Simulation summary

According to r²SCAN+rVV10, the (221) surface of A15 Nb3Al [Pm-3n] has a surface energy of 2.48 J/m2.

At the r²SCAN+rVV10 level, K2HgO2(110) [I4/mmm] shows a surface energy of 0.32 J/m2.

At the RPBE level, Pt2Se3(0001) [R-3m] (remark: on (0001), nearest to Se) shows a barrier to splitting gaseous CO2 in RPBE of 3.95 eV, an energy of CO2's fragments side by side in RPBE of 3.09 eV and a transition-state energy for splitting CO2 in RPBE of 3.95 eV.

At the DFT-LDA level, Y6C2N [C2/m] shows a magnetic moment of 0.00 μB/atom.